First-principles data

compound; symmetry; case; theory; remark; result
bare monoclinic HfO2(-111); -; "F atom (in F5W; bonded to W; 2.8 Å above the adsorbate-free surface's top heavy atom) of the adsorbed product of the step WF6 → WF5* + F*, coverage 0.76 per nm²"; r²SCAN ΔSCF on r²SCAN+rVV10 geometries; "not checked against measurements; the product may have lower forms"; "EB(F 1s) − EB(F 1s, F bonded to W in WF6 gas) -3.32 eV; initial-state component of the F 1s binding energy shift with respect to F bound to W in gaseous WF6 -1.91 eV; F 1s core-level shift minus its initial-state part, relative to F bonded to W in gas-phase WF6 -1.41 eV"
gaseous chlorine monofluoride (ClF); -; F atom (bonded to Cl), one molecule in free space; CCSD(T) with a fixed core hole on r²SCAN+rVV10 geometries; -; EB(F 1s) − EB(F 1s, F bonded to H in HF gas) -0.08 eV
gaseous titanium tetrafluoride (TiF4); -; "F atom (bonded to Ti; one of 4 alike), one molecule in free space"; all-electron r²SCAN ΔSCF on r²SCAN+rVV10 geometries; -; EB(F 1s) − EB(F 1s, F bonded to H in HF gas) -1.46 eV
adsorbate-free Al (111) facet; -; F atom (bonded to Al of the surface) of the adsorbed product of the step WF6 → WF5* + F*, at a coverage of 0.91/nm²; r²SCAN ΔSCF on r²SCAN+rVV10 geometries; "not checked against measurements; the product may have lower forms"; "BE(F 1s) + Φ(adsorbate-free surface) − BE(F 1s, F bonded to W in WF6 gas) -5.67 eV; F 1s BE shift, initial-state part (adsorbate-free surface WF added, reference: F bonded to W in gas-phase WF6) -3.57 eV; F 1s BE shift due to final-state effects, referenced to F bound to W in WF6 vapor (WF of the adsorbate-free surface added to the BE) -2.10 eV"
Ru(0001) surface with a 1/4 ML p(2×2) oxygen adlayer in hcp hollow sites; -; F atom (bonded to 2 Ru of the surface) of the adsorbed product of the step WF6 → WF5* + F*, at a coverage of 0.99/nm²; r²SCAN ΔSCF on r²SCAN+rVV10 geometries; "not checked against measurements; the product may have lower forms"; "BE(F 1s) + Φ(adsorbate-free surface) − BE(F 1s, F bonded to W in WF6 gas) -5.39 eV; F 1s BE shift, initial-state part (adsorbate-free surface WF added, reference: F bonded to W in gas-phase WF6) -1.91 eV; F 1s BE shift due to final-state effects, referenced to F bound to W in WF6 vapor (WF of the adsorbate-free surface added to the BE) -3.48 eV"
hydroxyl-covered monoclinic ZrO2(-111) with a bridging OH density of 4.5 × 10¹⁴ cm⁻²; -; F atom (bonded to S, and to Zr of the surface) of intact adsorbed SF6, at a coverage of 0.75/nm²; PBEsol ΔSCF on r²SCAN+rVV10 geometries; "not checked against measurements; less sure, as electrons probably drifted into a level that the hole pulls down"; EB(F 1s) − EB(F 1s, F bonded to S in SF6 gas) -1.24 eV
bare, unpassivated (001) surface of the C54 polymorph of TiSi2; -; F atom (bonded to Ti of the surface) of reacted TaF5 (split into F4Ta (on Si and Ti) and F (on Ti)), at a coverage of 0.64/nm²; r²SCAN ΔSCF on r²SCAN+rVV10 geometries; "not checked against measurements; the thin slab distorts; the surface is metastable, as it has a lower form; other products may be lower"; "ΔEB(F 1s) + Φ(adsorbate-free surface), relative to the average over 5 F bonded to Ta in gaseous TaF5 -5.69 eV; initial-state part of the F 1s shift (relative to F bonded to Ta in gaseous TaF5, a mean over 5 such atoms, after adding the adsorbate-free surface's work function) -2.51 eV; final-state (screening) part of the F 1s shift (relative to F bonded to Ta in gaseous TaF5, a mean over 5 such atoms, after adding the adsorbate-free surface's work function) -3.18 eV"
α-Al2O3; R-3c; Cl on O's site next to F on O's site, charge -2, atom: F with 3 Al at 1.78 to 2.25 Å and 2 O at 2.09 to 2.17 Å, part of the defect; r²SCAN ΔSCF; such values missed their lab check, which had only other elements; "F 1s core-level shift with respect to F_O in the +1 charge state -4.13 eV; F 1s initial-state CLS vs. F_O (q = +1) -4.13 eV; final-state screening term in ΔEB(F 1s) relative to F_O(q = +1) 0.00 eV"
bare NiSi(010), in the setting Pnma, whose b is the shortest axis; -; F atom (bonded to Si of the surface) of reacted TaF5 (split into F4Ta (on Si) and F (on Si)), coverage 0.89 per nm²; r²SCAN ΔSCF on r²SCAN+rVV10 geometries; "not checked against measurements; the thin slab distorts; the surface is metastable, as it has a lower form; other products may be lower"; "ΔEB(F 1s) + Φ(adsorbate-free surface), relative to the average over 5 F bonded to Ta in gaseous TaF5 -3.24 eV; initial-state part of the F 1s shift (relative to F bonded to Ta in gaseous TaF5, a mean over 5 such atoms, after adding the adsorbate-free surface's work function) -0.81 eV; final-state (screening) part of the F 1s shift (relative to F bonded to Ta in gaseous TaF5, a mean over 5 such atoms, after adding the adsorbate-free surface's work function) -2.43 eV"
adsorbate-free W (110) facet; -; F atom (bonded to H, and to W of the surface) of intact adsorbed HF, at a coverage of 0.88/nm²; RPBE ΔSCF on r²SCAN+rVV10 geometries; "not checked against measurements; at best metastable, as a reacted form is lower"; BE(F 1s) + Φ(adsorbate-free surface) − BE(F 1s, F bonded to H in HF gas) -3.47 eV
TiN(111), with a full layer of NH in the places of the next N; -; F atom (bonded to Ti of the surface) of adsorbed atomic F, coverage 1.08 per nm²; r²SCAN ΔSCF on r²SCAN+rVV10 geometries; "not checked against measurements; an idealized termination; a bond of the surface opens; the hole is probably overscreened in this small cell"; "BE(F 1s) + Φ(adsorbate-free surface) − BE(F 1s, F bonded to H in HF gas) -6.20 eV; F 1s BE shift due to final-state effects, referenced to F bound to H in HF vapor (WF of the adsorbate-free surface added to the BE) -4.58 eV"
clean MgO(100) surface; -; "F atom (in C4F5; bonded to C; F-C 1.31 Å; one of 2 alike) of reacted hexafluorobutadiene (split into C4F5 (on Mg and O) and F (on Mg)), at a coverage of 0.71/nm²"; PBEsol ΔSCF on r²SCAN+rVV10 geometries; "not checked against measurements; other products may be lower"; core-level F 1s binding-energy shift relative to F bonded to C in gaseous C4F6, F-C 1.31 Å -1.64 eV
α-cristobalite SiO2(101) surface with 4.9 F atoms per nm²; -; "F atom (in CF2; bonded to C; one of 2 alike) of reacted CF2 (turned into CF3 (with F from the slab, on Si)), at a coverage of 0.61/nm²"; HSE06 ΔSCF on r²SCAN+rVV10 geometries; "not checked against measurements; other products may be lower"; EB(F 1s) − EB(F 1s, F bonded to C in CF2 gas) -1.77 eV
Ir(111)-(2×2) with 0.25 ML of O in fcc sites; -; "F atom (in C4F5; bonded to C; F-C 1.30 Å) of reacted hexafluorobutadiene (split into F (on Ir) and C4F5 (on Ir and O)), at a coverage of 0.98/nm²"; RPBE ΔSCF on r²SCAN+rVV10 geometries; "not checked against measurements; other products may be lower"; EB(F 1s) plus adsorbate-free surface work function, minus EB of F bonded to C in gaseous C4F6 (F–C 1.31 Å) -2.44 eV
HfSiO4; I41/amd; F on O's site next to a vacancy of Si, charge -3, atom: F with 2 Hf at 2.02 to 2.21 Å and 2 O at 2.38 to 2.58 Å, part of the defect; r²SCAN ΔSCF; such values missed their lab check, which had only other elements; "F 1s core-level shift with respect to F_O in the +1 charge state -4.45 eV; F 1s initial-state CLS vs. F_O (q = +1) -4.06 eV; final-state screening term in ΔEB(F 1s) relative to F_O(q = +1) -0.39 eV"
adsorbate-free Co (0001) facet; -; "F atom (bonded to C; one of 3 alike) of intact adsorbed CF3COOH, at a coverage of 1.19/nm²"; r²SCAN ΔSCF on r²SCAN+rVV10 geometries; not checked against measurements; "BE(F 1s) + Φ(adsorbate-free surface) − BE(F 1s, F bonded to C in CF3COOH gas) -2.05 eV; F 1s BE shift, initial-state part (adsorbate-free surface WF added, reference: F bonded to C in gas-phase CF3COOH) 0.00 eV; F 1s BE shift due to final-state effects, referenced to F bound to C in CF3COOH vapor (WF of the adsorbate-free surface added to the BE) -2.05 eV"
uncovered (111) face of In2O3 in its bixbyite form; -; "F atom (in F5W; bonded to W; F-W 1.83 Å; one of 2 alike) of reacted WF6 (split into F5W (on In and O) and F (on In)), at a coverage of 0.56/nm²"; HSE06 ΔSCF on r²SCAN+rVV10 geometries; "not checked against measurements; other products may be lower; less sure, as electrons probably drifted into a level that the hole pulls down"; EB(F 1s) − EB(F 1s, F bonded to W in WF6 gas) -1.80 eV
(100)-oriented Si0.5Ge0.5 with a bare surface (tilted dimers, p(2×2) superstructure); -; "F atom (bonded to Si of the surface; F-surface Si 1.61 Å) of reacted XeF2 (split into Xe (with no bond to the surface) and 2 × F (on Si)), at a coverage of 0.82/nm²"; r²SCAN ΔSCF on r²SCAN+rVV10 geometries; "not checked against measurements; one random arrangement of the alloy; other products may be lower"; "EB(F 1s) − EB(F 1s, F bonded to Xe in XeF2 gas) -0.95 eV; initial-state component of the F 1s binding energy shift with respect to F bound to Xe in gaseous XeF2 0.43 eV; F 1s core-level shift minus its initial-state part, relative to F bonded to Xe in gas-phase XeF2 -1.38 eV"
adsorbate-free Cu (111) facet; -; F atom (bonded to 2 Cu of the surface) of intact adsorbed IF5, at a coverage of 1.14/nm²; r²SCAN ΔSCF on r²SCAN+rVV10 geometries; "not checked against measurements; partly dissociated, with a bond stretched by over 18%"; "ΔEB(F 1s) + Φ(adsorbate-free surface), relative to the average over 5 F bonded to I in gaseous IF5 -5.20 eV; initial-state part of the F 1s shift (relative to F bonded to I in gaseous IF5, a mean over 5 such atoms, after adding the adsorbate-free surface's work function) -1.83 eV; final-state (screening) part of the F 1s shift (relative to F bonded to I in gaseous IF5, a mean over 5 such atoms, after adding the adsorbate-free surface's work function) -3.37 eV"
4H-silicon carbide; P6_3mc, #186; arsenic-fluorine pair (As_Si–F_C), 4H polytype, charge +2, on the C site with 4 Si at 1.89 Å and the Si site with 4 C at 1.89 to 1.90 Å, atom: F with 2 Si at 1.83 to 1.84 Å, part of the defect; PBEsol ΔSCF on r²SCAN geometries; such values missed their lab check, which had only other elements; F 1s core-level shift with respect to F_C in the +1 charge state 0.33 eV
clean GaN(10-10) surface; -; "F atom (bonded to B; one of 2 alike) of intact adsorbed BF3, at a coverage of 1.01/nm²"; HSE06 ΔSCF on r²SCAN+rVV10 geometries; "not checked against measurements; partly dissociated, with a bond stretched by over 18%"; EB(F 1s) − EB(F 1s, F bonded to B in BF3 gas) -4.40 eV
pristine am-InGaZnO4 surface; -; "F atom (bonded to C; F-C 1.35 Å; one of 5 alike) of intact adsorbed hexafluorobutadiene, at a coverage of 0.86/nm²"; r²SCAN ΔSCF on r²SCAN+rVV10 geometries; "not checked against measurements; one small patch, and a learned potential made the glass; a bond of the surface opens"; "F 1s CLS relative to gas-phase C4F6 (F bonded to C, averaged over 5 atoms) -2.07 eV; initial-state term of the F 1s core-level binding-energy shift relative to F with an C neighbour in gaseous C4F6, averaged over 5 such atoms -0.91 eV; final-state relaxation contribution to the F 1s core-level binding-energy shift vs. gaseous C4F6 (F bonded to C, mean over 5 such atoms) -1.16 eV"
uncovered (111) face of CoSi2 with a terminal silicon–cobalt–silicon trilayer; -; "F atom (in C4F5; bonded to C; one of 5 alike) of reacted hexafluorobutadiene (split into C4F5 (on Co and Si) and F (on Si)), at a coverage of 0.91/nm²"; PBEsol ΔSCF on r²SCAN+rVV10 geometries; "not checked against measurements; other products may be lower"; core-level F 1s binding-energy shift (relative to F bonded to C in gaseous C4F6, a weighted mean over 6 such atoms, after adding the adsorbate-free surface's work function) -3.94 eV
bare, distorted (100) surface of cubic TaN; -; "F atom (bonded to W, and to Ta of the surface; F-W 2.10 Å, F-surface Ta 2.13 Å; one of 4 alike) of intact adsorbed WF6, at a coverage of 0.65/nm²"; r²SCAN ΔSCF on r²SCAN+rVV10 geometries; "not checked against measurements; the thin slab distorts; the surface is metastable, as it has a lower form; a lower magnetic state wasn't used; the slab is probably too thin, so it may be 0.4 eV off; a bond of the surface opens"; "BE(F 1s) + Φ(adsorbate-free surface) − BE(F 1s, F bonded to W in WF6 gas) -4.80 eV; F 1s BE shift, initial-state part (adsorbate-free surface WF added, reference: F bonded to W in gas-phase WF6) -2.43 eV; F 1s BE shift due to final-state effects, referenced to F bound to W in WF6 vapor (WF of the adsorbate-free surface added to the BE) -2.37 eV"
calcium fluoride; Fm-3m, #225; lanthanum-hydrogen pair (La_Ca–H_i), charge 0, atom: F with 3 Ca at 2.26 to 2.39 Å and 1 La at 2.40 Å, 2.4 Å from the defect; HSE06 ΔSCF on r²SCAN geometries; such values missed their lab check, which had only other elements; F 1s core-level shift (CLS) referenced to the ideal bulk crystal 0.24 eV
wurtzite BeO; P63mc; F on O's site next to a vacancy of Be, charge -1, atom: F with 3 Be at 1.68 to 1.70 Å, part of the defect; HSE06 ΔSCF on r²SCAN geometries; such values missed their lab check, which had only other elements; F 1s core-level shift with respect to F_O in the +1 charge state -1.54 eV
H/Ge(100)-(2×1) (1 ML, one H per dimer atom); -; "F atom (bonded to Ge of the surface; 0.7 Å above the adsorbate-free surface's top heavy atom) of reacted ClF3 (split into ClF (on H) and 2 × F (on Ge)), at a coverage of 0.78/nm²"; HSE06 ΔSCF on r²SCAN+rVV10 geometries; "not checked against measurements; other products may be lower"; F 1s CLS relative to gas-phase ClF3 (F bonded to Cl, averaged over 3 atoms) -4.10 eV
pristine (101) facet of anatase TiO2; -; F atom (bonded to C, and to Ti of the surface) of intact adsorbed hexafluoroacetylacetone (enol), at a coverage of 0.86/nm²; PBEsol ΔSCF on r²SCAN+rVV10 geometries; "not checked against measurements; at best metastable, as a reacted form is lower"; ΔBE(F 1s) relative to F in gas-phase hfacH with F–C bond length 1.32 Å -1.59 eV
clean Cu2O(111) surface; -; F atom (bonded to Cu of the surface) of reacted HF (split into F (on Cu) and H (on O)), at a coverage of 0.81/nm²; HSE06 ΔSCF on r²SCAN+rVV10 geometries; "not checked against measurements; another termination may be more stable; the surface is metastable, as it has a lower form; includes a rearrangement of the slab; other products may be lower"; EB(F 1s) − EB(F 1s, F bonded to H in HF gas) -6.47 eV
cubic yttria; Ia-3, #206; fluorine-hafnium pair (F_O–Hf_Y), charge 0, on the Y site with 6 O at 2.25 to 2.33 Å, atom: F with 4 Y at 2.28 to 2.44 Å and 5 O at 2.56 to 2.66 Å, part of the defect; r²SCAN ΔSCF; such values missed their lab check, which had only other elements; "F 1s core-level shift with respect to F_O in the +1 charge state -1.64 eV; F 1s initial-state CLS vs. F_O (q = +1) -1.47 eV; final-state screening term in ΔEB(F 1s) relative to F_O(q = +1) -0.17 eV"